Computed values

PET-MAD-S 1.6 (machine-learned potential) run on trigonal Cu6 In1 La2 [P-3m1, no. 164] finished: bulk modulus = 75 GPa